{"formula": "Al (001) on a MoO2 (100) substrate", "xc": "r²SCAN+rVV10", "equilibrium interfacial distance d0 [Å]": 1.37}
{"formula": "Ni (001) on a layered boron nitride-structured BN (0001) substrate", "xc": "r²SCAN+rVV10", "equilibrium interfacial distance d0 [Å]": 2.29}
{"formula": "Ag (111) on a KCl (110) substrate", "xc": "r²SCAN+rVV10", "equilibrium interfacial distance d0 [Å]": 2.90}
{"formula": "Fe (110) on a LiNbO3 (11−20) substrate", "xc": "r²SCAN+rVV10", "equilibrium interfacial distance d0 [Å]": 1.35}
{"formula": "Mg(0001) on NaCl(110) (rock salt structure)", "xc": "r²SCAN+rVV10", "equilibrium interfacial distance d0 [Å]": 2.96}
{"formula": "Ni(001) on LiF(001) (rock salt structure)", "xc": "r²SCAN+rVV10", "equilibrium interfacial distance d0 [Å]": 2.38}
{"formula": "Y (0001) on a SrF2 (111) substrate", "xc": "r²SCAN+rVV10", "equilibrium interfacial distance d0 [Å]": 2.37}
{"formula": "Ag (001) on a baddeleyite-structured ZrO2 (001) substrate", "xc": "r²SCAN+rVV10", "equilibrium interfacial distance d0 [Å]": 2.00}